* NbPd2 [Immm]: r2SCAN meta-GGA ωp 5.99 eV, Fermi velocity vF (rms) 6.08 ×10⁵ m/s, electrical resistivity times electron MFP 8.52 ×10⁻¹⁶ Ω m², ωp,min 4.47 eV, maximum Drude plasma frequency 7.07 eV, resistivity scaling figure of merit ρλ for the best axis 6.11 ×10⁻¹⁶ Ω m²
* Ca2 Ge3 Rh4 Sb1 [P-4m2, #115]: r2SCAN meta-GGA real part ε1 of the complex permittivity for 633 nm light -8.7, imaginary permittivity ε″ at 633 nm 13